Relaxed structures from a DFT study of the Se vacancy at the Zn core of the 30° Shockley partial in ZnSe (F-43m)

They can include metastable forms and reference structures, such as a clean host or a free molecule. Learned potentials proposed many of the starting structures, and made any amorphous part.

The defect in the dipole's cell (Se287Zn288), relaxed in r2SCAN:
575
Lattice="21.4935 -19.6491 0.9503 20.2659 19.6491 -1.1305 0 0 16.0278" pbc="T T T"
Zn 13.321 10.199 -0.474
Zn 27.247 10.254 -0.507
Se 13.329 12.695 -0.507
Se 27.238 12.683 -0.476
Se 15.695 6.116 -0.392
Zn 18.009 6.927 -0.354
Zn 24.973 6.966 -0.399
Se 17.989 9.389 -0.395
Se 24.945 9.407 -0.423
Zn 20.306 10.207 -0.382
Se 20.31 12.663 -0.367
Zn 15.669 13.48 -0.402
Zn 22.632 13.494 -0.387
Zn 22.747 3.683 -0.261
Se 22.677 6.13 -0.347
Se 22.657 15.943 -0.322
Zn 18.053 16.773 -0.295
Zn 20.631 0.41 -0.085
Se 25.32 -0.411 -0.044
Zn 13.698 0.39 -0.036
Zn 27.602 0.437 -0.001
Se 16.169 -3.683 0.146
Zn 18.457 -2.858 0.08
Zn 25.435 -2.866 0.115
Se 30.124 -3.682 0.189
Se 13.921 -6.955 0.336
Zn 30.147 -6.195 0.291
Zn 11.544 -2.862 0.289
Zn 32.482 -3.352 0.399
Zn 9.29 -6.144 0.549
Se 9.271 -3.729 0.617
Se 37.194 -3.691 0.605
Zn 4.72 -2.859 0.75
Se 39.6 -0.412 0.788
Zn 37.317 0.449 0.769
Se 4.791 -0.409 0.855
Zn 2.527 0.423 0.948
Zn 31.336 0.522 0.897
Zn 9.388 0.275 1.049
Se 37.583 2.88 1.089
Zn 5.123 3.668 1.195
Zn 33.017 3.888 1.21
Se 33.071 6.28 1.318
Se 9.82 2.758 1.365
Zn 7.52 6.886 1.393
Se 30.819 2.902 1.49
Se 12.169 6.044 1.524
Zn 28.426 7.033 1.494
Se 14.488 9.376 1.536
Se 28.414 9.454 1.491
Zn 26.088 13.503 1.543
Zn 12.177 3.532 1.585
Se 26.148 6.153 1.603
Zn 14.48 6.89 1.594
Se 21.471 9.395 1.621
Zn 16.81 10.191 1.6
Zn 23.782 10.222 1.588
Se 16.824 12.663 1.602
Se 23.773 12.665 1.609
Zn 19.155 13.479 1.636
Se 16.967 2.855 1.718
Zn 19.266 3.671 1.743
Zn 26.197 3.714 1.673
Se 19.195 6.126 1.657
Zn 21.502 6.944 1.654
Se 19.19 15.94 1.698
Zn 21.527 16.775 1.691
Se 23.926 2.858 1.752
Se 21.818 -0.41 1.934
Se 29.076 -0.34 1.876
Zn 17.159 0.404 1.913
Zn 24.103 0.413 1.922
Se 14.889 -0.419 1.97
Se 24.25 -16.772 2.111
Zn 19.647 -15.933 2.143
Se 19.641 -3.67 2.093
Se 26.675 -3.653 2.125
Zn 14.976 -2.862 2.137
Zn 21.941 -2.861 2.077
Se 19.707 -13.483 2.219
Se 26.661 -13.51 2.223
Zn 22.034 -12.665 2.194
Se 22.049 -10.207 2.212
Zn 24.371 -9.4 2.223
Se 17.391 -6.93 2.232
Se 24.366 -6.933 2.183
Zn 19.697 -6.118 2.178
Zn 26.685 -6.131 2.223
Zn 28.973 -2.791 2.171
Zn 15.133 -12.605 2.316
Se 29.018 -10.27 2.305
Se 15.111 -10.179 2.343
Zn 17.423 -9.369 2.257
Se 31.345 -6.959 2.318
Zn 12.749 -6.125 2.341
Se 12.706 -3.708 2.287
Zn 31.337 -9.458 2.383
Zn 10.461 -9.377 2.496
Se 10.446 -6.956 2.538
Zn 33.674 -6.173 2.455
Se 33.693 -3.634 2.461
Zn 36.076 -2.896 2.617
Zn 8.13 -2.827 2.631
Se 5.823 -3.716 2.738
Se 36.228 -0.413 2.827
Zn 40.826 0.426 2.791
Se 1.346 -0.414 2.936
Zn 6.007 0.361 2.865
Se 8.218 -0.467 2.977
Zn 36.532 3.793 3.107
Se 6.261 2.834 3.198
Se 34.17 3.087 3.251
Zn 31.899 7.06 3.336
Zn 34.242 0.743 3.35
Zn 8.664 3.495 3.382
Se 8.673 6.026 3.4
Se 11.003 9.363 3.448
Zn 29.616 3.78 3.47
Se 29.61 6.2 3.47
Zn 10.989 6.866 3.505
Zn 13.321 10.18 3.53
Zn 27.25 10.249 3.512
Se 13.341 12.67 3.51
Se 27.238 12.678 3.536
Se 13.439 2.801 3.627
Se 15.691 6.111 3.607
Zn 18.003 6.926 3.649
Zn 24.976 6.966 3.611
Se 17.984 9.39 3.608
Se 24.945 9.406 3.588
Zn 20.302 10.209 3.623
Se 20.304 12.665 3.638
Zn 15.677 13.467 3.608
Zn 22.627 13.495 3.619
Se 27.385 2.864 3.669
Zn 15.733 3.642 3.693
Zn 22.75 3.684 3.745
Se 22.679 6.132 3.662
Se 22.651 15.945 3.686
Zn 18.065 16.755 3.715
Zn 27.643 0.432 3.813
Se 20.459 2.86 3.761
Se 11.441 -0.507 3.859
Se 18.345 -0.407 3.934
Se 25.352 -0.412 3.908
Zn 20.631 0.412 3.92
Zn 13.653 0.325 3.976
Se 20.767 -16.774 4.136
Zn 23.109 -15.95 4.116
Se 16.161 -3.674 4.149
Se 23.143 -3.669 4.089
Zn 18.451 -2.854 4.085
Zn 25.453 -2.868 4.106
Se 23.175 -13.49 4.193
Zn 25.51 -12.688 4.22
Zn 18.594 -12.631 4.234
Se 25.529 -10.219 4.23
Zn 20.898 -9.383 4.217
Se 20.874 -6.931 4.183
Se 27.862 -6.947 4.238
Zn 16.215 -6.112 4.236
Zn 23.187 -6.127 4.179
Se 30.191 -3.636 4.203
Se 16.271 -13.432 4.31
Se 18.582 -10.19 4.255
Zn 27.859 -9.43 4.29
Se 13.917 -6.944 4.341
Zn 30.179 -6.139 4.308
Zn 11.56 -2.84 4.329
Zn 13.943 -9.37 4.357
Se 11.625 -10.172 4.492
Zn 32.519 -2.938 4.509
Zn 9.285 -6.131 4.563
Se 9.268 -3.722 4.617
Se 37.207 -3.709 4.621
Zn 4.716 -2.86 4.76
Se 32.734 -0.417 4.784
Se 39.7 -0.431 4.804
Se 4.789 -0.41 4.876
Zn 37.452 0.433 4.868
Zn 2.523 0.421 4.958
Se 37.594 2.878 5.09
Zn 5.109 3.671 5.187
Zn 33.075 3.879 5.316
Se 33.067 6.277 5.329
Zn 30.748 0.708 5.439
Se 9.898 2.763 5.438
Zn 7.512 6.899 5.368
Se 30.774 3.058 5.519
Se 12.187 6.083 5.529
Zn 28.445 6.983 5.505
Se 14.495 9.378 5.544
Se 28.419 9.417 5.498
Zn 26.09 13.511 5.548
Zn 12.208 3.599 5.582
Se 26.155 6.134 5.607
Zn 14.501 6.901 5.599
Se 21.467 9.398 5.628
Zn 16.815 10.191 5.608
Zn 23.779 10.227 5.595
Se 16.827 12.659 5.615
Se 23.773 12.672 5.617
Zn 19.155 13.476 5.648
Se 16.961 2.856 5.721
Zn 19.26 3.672 5.747
Zn 26.213 3.695 5.677
Se 19.191 6.128 5.663
Zn 21.498 6.946 5.661
Se 19.189 15.934 5.717
Zn 21.523 16.771 5.704
Zn 10.271 0.275 5.771
Se 23.937 2.85 5.751
Se 21.837 -0.41 5.926
Se 28.74 -0.422 5.923
Zn 17.158 0.406 5.923
Zn 24.135 0.406 5.9
Se 14.89 -0.424 5.986
Se 24.24 -16.773 6.118
Se 19.639 -3.671 6.093
Se 26.651 -3.678 6.135
Zn 21.939 -2.861 6.075
Zn 19.656 -15.935 6.155
Se 19.712 -13.486 6.229
Se 26.656 -13.508 6.224
Zn 22.038 -12.669 6.204
Se 22.048 -10.212 6.22
Zn 24.37 -9.409 6.232
Se 17.389 -6.932 6.235
Se 24.359 -6.945 6.191
Zn 26.677 -6.151 6.232
Zn 19.695 -6.119 6.182
Zn 14.984 -2.863 6.156
Zn 28.976 -2.902 6.188
Zn 15.132 -12.609 6.331
Se 29.015 -10.264 6.302
Zn 17.422 -9.371 6.264
Se 31.347 -6.966 6.326
Se 12.716 -3.724 6.306
Se 15.109 -10.183 6.35
Zn 31.336 -9.459 6.388
Zn 12.75 -6.143 6.359
Zn 10.455 -9.384 6.516
Se 10.443 -6.964 6.546
Zn 33.677 -6.191 6.47
Se 33.731 -3.707 6.49
Zn 36.075 -2.889 6.637
Se 5.834 -3.704 6.747
Zn 8.157 -2.86 6.652
Se 36.236 -0.421 6.825
Zn 40.852 0.421 6.835
Zn 33.993 0.494 6.832
Se 8.204 -0.44 6.907
Zn 5.967 0.432 6.878
Se 1.362 -0.42 6.956
Zn 36.479 3.73 7.11
Se 6.268 2.874 7.197
Se 34.16 2.903 7.242
Zn 8.668 3.61 7.369
Se 8.664 6.091 7.393
Zn 31.899 7.039 7.363
Se 29.61 6.176 7.512
Zn 10.999 6.87 7.518
Se 11.005 9.361 7.454
Zn 13.325 10.168 7.544
Zn 27.248 10.244 7.506
Se 13.347 12.646 7.524
Se 27.237 12.675 7.537
Se 13.45 2.829 7.633
Zn 29.61 3.749 7.604
Se 15.693 6.114 7.619
Zn 24.977 6.957 7.613
Se 17.983 9.392 7.62
Se 24.945 9.399 7.589
Zn 20.301 10.209 7.634
Zn 15.673 13.462 7.622
Zn 22.625 13.495 7.629
Se 27.364 2.866 7.704
Zn 15.754 3.649 7.707
Zn 22.752 3.676 7.746
Se 22.679 6.125 7.664
Zn 18.005 6.929 7.66
Se 20.302 12.666 7.652
Se 22.647 15.944 7.699
Zn 18.056 16.756 7.733
Se 20.459 2.856 7.762
Se 11.449 -0.463 7.939
Se 18.352 -0.411 7.935
Se 25.288 -0.428 7.94
Zn 20.639 0.407 7.914
Zn 27.555 0.443 7.929
Zn 13.696 0.388 7.978
Zn 23.108 -15.954 8.131
Se 23.116 -3.685 8.092
Zn 18.455 -2.859 8.09
Zn 25.422 -2.885 8.109
Se 20.768 -16.777 8.152
Se 23.176 -13.495 8.204
Zn 18.571 -12.658 8.24
Zn 25.513 -12.697 8.23
Se 25.529 -10.228 8.239
Zn 20.883 -9.398 8.222
Se 27.862 -6.962 8.245
Se 20.859 -6.946 8.189
Zn 16.215 -6.123 8.243
Zn 23.17 -6.142 8.183
Se 16.168 -3.685 8.159
Se 30.207 -3.641 8.222
Se 16.252 -13.481 8.313
Se 18.568 -10.212 8.261
Zn 27.861 -9.447 8.301
Zn 30.179 -6.137 8.312
Zn 11.542 -2.863 8.305
Zn 13.94 -9.386 8.369
Se 13.918 -6.96 8.353
Se 11.623 -10.191 8.506
Zn 32.569 -2.898 8.495
Zn 9.287 -6.147 8.569
Se 9.268 -3.732 8.633
Se 37.208 -3.718 8.642
Se 32.799 -0.438 8.717
Zn 4.712 -2.86 8.767
Se 39.674 -0.431 8.821
Se 4.783 -0.41 8.877
Zn 37.404 0.418 8.873
Zn 2.515 0.418 8.983
Zn 9.384 0.273 9.065
Se 37.579 2.862 9.099
Zn 5.116 3.661 9.211
Zn 33.047 3.767 9.297
Se 33.066 6.187 9.325
Se 9.817 2.755 9.379
Zn 7.515 6.876 9.406
Se 12.167 6.037 9.538
Zn 28.427 7.013 9.507
Se 28.413 9.438 9.502
Se 30.79 2.867 9.58
Zn 12.175 3.527 9.598
Se 26.146 6.14 9.618
Zn 14.481 6.878 9.611
Se 14.49 9.358 9.558
Se 21.468 9.39 9.634
Zn 16.807 10.189 9.621
Zn 23.779 10.218 9.599
Se 16.822 12.66 9.634
Se 23.77 12.662 9.621
Zn 26.085 13.5 9.553
Se 16.968 2.852 9.731
Zn 26.192 3.701 9.706
Se 19.194 6.122 9.669
Zn 21.502 6.939 9.666
Zn 19.15 13.479 9.661
Se 19.181 15.94 9.739
Zn 21.517 16.774 9.717
Se 23.921 2.848 9.765
Zn 19.268 3.666 9.755
Se 21.804 -0.421 9.941
Zn 17.162 0.401 9.924
Zn 24.088 0.402 9.923
Se 14.891 -0.422 9.982
Se 28.725 -0.44 9.959
Zn 30.952 0.449 10.018
Se 24.24 -16.778 10.133
Se 19.629 -3.682 10.104
Se 26.605 -3.705 10.132
Zn 21.928 -2.872 10.085
Zn 19.638 -15.948 10.165
Se 19.7 -13.498 10.235
Se 26.655 -13.519 10.238
Zn 22.025 -12.68 10.209
Se 22.035 -10.223 10.226
Zn 24.357 -9.423 10.235
Se 24.339 -6.961 10.194
Se 17.381 -6.948 10.245
Zn 26.657 -6.173 10.227
Zn 19.685 -6.131 10.189
Zn 14.975 -2.865 10.152
Zn 28.912 -2.908 10.161
Zn 15.116 -12.648 10.332
Se 29.011 -10.283 10.318
Zn 17.41 -9.389 10.27
Se 31.339 -6.987 10.33
Se 12.705 -3.713 10.302
Se 15.101 -10.216 10.357
Zn 31.331 -9.473 10.392
Zn 12.747 -6.131 10.358
Zn 10.457 -9.385 10.526
Zn 33.669 -6.21 10.469
Se 33.719 -3.738 10.496
Se 10.444 -6.964 10.557
Zn 8.127 -2.828 10.645
Zn 36.059 -2.92 10.656
Se 5.821 -3.719 10.751
Zn 34.039 0.465 10.756
Se 36.24 -0.456 10.869
Zn 6.004 0.358 10.883
Zn 40.794 0.409 10.87
Se 8.216 -0.469 10.994
Se 1.326 -0.415 10.977
Zn 36.478 3.721 11.12
Se 6.259 2.831 11.213
Se 34.177 2.867 11.251
Zn 31.916 7.009 11.348
Zn 8.662 3.491 11.396
Se 8.671 6.02 11.414
Zn 29.6 3.793 11.517
Se 29.602 6.208 11.499
Zn 10.987 6.858 11.518
Se 11.001 9.351 11.46
Zn 27.244 10.249 11.517
Se 13.348 12.643 11.527
Se 27.236 12.678 11.544
Se 13.44 2.799 11.641
Se 15.691 6.107 11.626
Zn 24.973 6.96 11.624
Se 17.985 9.386 11.626
Se 24.943 9.402 11.598
Zn 13.322 10.161 11.552
Zn 20.303 10.205 11.638
Zn 15.669 13.476 11.64
Zn 22.629 13.492 11.633
Se 27.367 2.86 11.711
Zn 15.735 3.638 11.708
Se 22.677 6.124 11.675
Zn 18.004 6.922 11.663
Se 20.307 12.661 11.656
Se 22.654 15.941 11.703
Zn 18.036 16.771 11.747
Se 20.458 2.853 11.775
Zn 22.749 3.676 11.763
Se 11.443 -0.508 11.871
Se 18.344 -0.413 11.948
Zn 20.631 0.404 11.937
Zn 27.512 0.421 11.919
Se 25.254 -0.436 11.956
Zn 13.655 0.324 11.989
Zn 23.092 -15.963 12.139
Se 23.109 -3.692 12.104
Zn 18.448 -2.862 12.1
Zn 25.414 -2.893 12.119
Se 20.748 -16.787 12.167
Se 23.162 -13.504 12.21
Zn 18.566 -12.663 12.247
Zn 25.497 -12.706 12.235
Se 25.512 -10.24 12.245
Zn 20.879 -9.403 12.23
Se 20.854 -6.951 12.197
Se 27.827 -6.987 12.248
Zn 16.21 -6.122 12.249
Zn 23.165 -6.148 12.19
Se 16.158 -3.683 12.163
Se 30.103 -3.722 12.196
Se 32.259 -0.429 12.214
Se 16.249 -13.49 12.322
Se 18.564 -10.217 12.268
Zn 27.842 -9.461 12.303
Zn 30.145 -6.202 12.311
Zn 11.561 -2.841 12.342
Zn 13.938 -9.388 12.367
Se 13.914 -6.959 12.353
Zn 32.395 -2.899 12.365
Se 11.63 -10.213 12.505
Zn 9.283 -6.13 12.576
Se 9.269 -3.722 12.629
Se 37.185 -3.699 12.682
Zn 4.717 -2.861 12.774
Se 4.786 -0.411 12.895
Se 39.568 -0.415 12.865
Zn 2.52 0.417 12.982
Zn 37.259 0.433 12.962
Se 37.555 2.869 13.134
Zn 5.108 3.667 13.202
Zn 33.097 3.751 13.291
Se 33.077 6.182 13.331
Zn 7.511 6.892 13.383
Se 9.901 2.764 13.452
Se 12.188 6.085 13.544
Zn 28.427 7.011 13.514
Se 28.413 9.438 13.508
Zn 30.728 0.703 13.586
Se 30.764 3.055 13.562
Zn 12.21 3.6 13.596
Se 26.148 6.14 13.626
Zn 14.503 6.902 13.618
Se 14.497 9.379 13.57
Se 21.47 9.394 13.641
Zn 16.818 10.191 13.625
Zn 23.781 10.225 13.606
Se 16.831 12.66 13.636
Se 23.777 12.67 13.628
Zn 26.093 13.511 13.559
Se 16.961 2.854 13.736
Zn 26.205 3.7 13.711
Se 19.192 6.124 13.677
Zn 21.499 6.942 13.673
Zn 19.158 13.479 13.663
Se 19.191 15.938 13.731
Zn 21.525 16.773 13.717
Zn 10.276 0.277 13.783
Se 23.93 2.852 13.778
Zn 19.261 3.668 13.762
Zn 17.159 0.404 13.938
Se 14.891 -0.425 14
Se 21.819 -0.415 13.959
Se 28.695 -0.429 13.985
Zn 24.109 0.409 13.96
Se 24.239 -16.777 14.135
Se 19.634 -3.678 14.112
Se 26.612 -3.694 14.15
Zn 21.933 -2.867 14.098
Zn 28.922 -2.902 14.147
Zn 19.625 -15.95 14.179
Se 19.694 -13.498 14.245
Se 26.653 -13.513 14.239
Zn 22.021 -12.68 14.217
Se 22.034 -10.223 14.234
Zn 24.356 -9.421 14.244
Se 24.339 -6.958 14.204
Se 17.384 -6.943 14.25
Zn 26.656 -6.167 14.236
Zn 19.689 -6.127 14.198
Zn 14.985 -2.865 14.169
Zn 15.117 -12.635 14.332
Se 29.012 -10.272 14.317
Zn 17.413 -9.384 14.276
Se 31.338 -6.979 14.335
Se 12.717 -3.726 14.318
Se 15.102 -10.205 14.361
Zn 31.336 -9.473 14.399
Zn 33.663 -6.171 14.435
Zn 12.751 -6.144 14.368
Se 33.672 -3.648 14.392
Zn 10.459 -9.389 14.515
Se 10.445 -6.968 14.554
Zn 8.161 -2.858 14.664
Zn 36.023 -2.814 14.666
Se 5.839 -3.704 14.758
Zn 40.815 0.416 14.838
Se 8.21 -0.438 14.918
Se 35.859 -0.359 14.927
Zn 5.975 0.434 14.888
Se 1.334 -0.417 14.97
Zn 36.465 3.751 15.147
Se 6.274 2.876 15.21
Se 34.15 2.904 15.318
Zn 31.916 7.039 15.336
Zn 8.674 3.613 15.383
Se 8.668 6.096 15.409
Se 29.607 6.232 15.514
Zn 11.003 6.877 15.534
Se 11.007 9.372 15.472
Zn 33.54 0.501 15.641
Se 13.451 2.831 15.647
Zn 29.605 3.823 15.611
Se 27.38 2.869 15.723
Zn 15.755 3.651 15.722
Se 20.456 2.858 15.78
Se 11.453 -0.461 15.952
Se 18.348 -0.411 15.955
Zn 23.104 -15.953 16.143
Se 23.129 -3.676 16.115
Se 20.765 -16.781 16.165
Se 23.171 -13.495 16.216
Zn 25.509 -12.7 16.244
Zn 20.885 -9.392 16.238
Se 20.864 -6.94 16.205
Zn 23.176 -6.133 16.202
Se 16.245 -13.465 16.33
Zn 18.568 -12.651 16.254
Se 18.569 -10.205 16.276
Se 25.521 -10.231 16.253
Zn 27.853 -9.461 16.314
Se 27.836 -6.976 16.257
Zn 16.217 -6.12 16.256
Zn 13.944 -9.381 16.373
Se 11.63 -10.188 16.504
